DFT results

the aqueous cleavage of the Si-N bond of Si(NH2)3-N(SiH3)2 (a cluster model of silicon nitride) by HF, 3 further explicit waters, etchant at 1 mol/L, an alternative to the lowest path found, associative path; ωB97M-V/SMD//B3LYP-D4 (remark: this method missed its lab check; ωB97M-V's Si-N barriers are far below those from measured etch rates); Gibbs free energy of activation ΔG‡ at 25 °C for the greatest climb from the reactants or any previously reached minimum 81.0 kJ mol⁻¹
the reaction cyclo[CCHCHCHCHCH]* → cyclo[CCCHCHCHCH]* + H* on Rh(211); optB88-vdW//rev-vdW-DF2 (remark: not checked against measurements); reaction energy relative to isolated adsorbed species, without coadsorbate interactions 0.15 eV
clean m-HfO2(-111), surface Hf atom (bonded to 7 O, and to Cl of the adsorbate; 1.5 Å below the adsorbate-free surface's top heavy atom) beside the adsorbed product of the step HfCl3* → HfCl2* + Cl* (earlier: HfCl4 dissociates at its bond to Cl), areal coverage of 0.76 per square nanometer; r²SCAN on r²SCAN+rVV10 geometries (remark: the product may have lower forms); Hf Bader charge (ground state) 2.62 e; atoms-in-molecules (AIM) charge on Hf with the core vacancy present and its charge counted 2.74 e
aqueous cleavage of the Si-O bond of Si(OH)-O at a corner of the cage Si4O6, whose other corners bear H (a cluster model of SiO2) by acid hydrolysis with H3O⁺, explicit solvation by 3 further H2O, 1 mol dm⁻³ etchant, by an associative mechanism; r²SCAN-D4/SMD//B3LYP-D4 (remark: this method missed its lab check; probably too high, as the hydronium must stay beside the bond); complexation free energy at 25 °C (reactant complex minus separated reactants) 28.3 kJ mol⁻¹; free energy of the Si–O bond-forming transition state TS1 relative to the isolated reactants at 25 °C 66.5 kJ mol⁻¹; G(adduct intermediate) − G(separated reactants) at 25 °C 54.0 kJ mol⁻¹; ΔG_TS2 (Si-O breaking + 2 H transfers, T = 25 °C, relative to the free reactants) 60.9 kJ mol⁻¹; Gibbs free energy of the product complex relative to the separated reactants at 25 °C -32.7 kJ mol⁻¹
wurtzite ZnO (P63mc), interstitial F, charge -1, no free-carrier scattering, 1e20 defects/cm³; PBEsol (partly with r²SCAN force constants) + T-matrix and Boltzmann transport (remark: the same calculation in r2SCAN missed its lab check on dopants that give free carriers; the defect's scattering is probably a little low; the longest shear waves are probably too slow); average rate of phonon scattering by defects at 0.5 THz 0.036 ns⁻¹; average rate of phonon scattering by defects at 1 THz 0.51 ns⁻¹
amorphous In-Ga-Zn oxide (In:Ga:Zn = 10:1:1), O atom (neighbours In at 2.08 Å (which has 5 O), In at 2.17 Å (5 O), In at 2.31 Å (6 O), In at 2.42 Å (6 O); 2.47 Å from the defect) at an O vacancy (charge +2; the missing O was bonded to 4 In; nearest metals In at 2.3 Å, In at 2.4 Å, In at 2.4 Å, In at 2.8 Å and In at 3.4 Å); LAK with a full core hole on r²SCAN geometries (remark: such values missed their lab check; a learned potential made the glass); O K-edge XANES onset shift (same atom, with defect minus without) -0.95 eV; shift of the intensity-weighted mean energy of the O K-edge absorption vs. the same atom with the defect absent 0.44 eV
Hf(NEtMe)4 adsorbed on amorphous SiO2 with 4.1 OH per nm², not dissociated, surface concentration 0.69E14 cm-2; RPBE-D3//r²SCAN+rVV10 (remark: the same calculation in r2SCAN+rVV10 missed its lab check; one small patch, and a learned potential made the glass; the surface is metastable, as it has a lower form; at best metastable, as a reacted form is lower in r2SCAN+rVV10); adsorption energy (negative if bound) -1.22 eV
TiO2 in the amorphous state, reaction Ti-O + H2O → Ti-OH + H-O of one molecule with one Ti-O bond, one bond chosen as representative, 1.92 Å long, coordination 6 O at the attacked Ti and 3 Ti at the leaving O, angles to the bond at that O 97° and 155°; rev-vdW-DF2 on r²SCAN+rVV10 geometries (remark: barely checked against measurements; a learned potential made the glass; other bonds change too; probably about 0.2 eV too low, to judge by coupled cluster on molecules; the search is unsure in glasses with a metal; the attacked bond doesn't fully break; a higher saddle may lie on the way); energy of the activated complex relative to the free gas and the bare glass 1.12 eV; activation barrier ΔE‡ referenced to the molecule's most stable precursor state at the bond 0.64 eV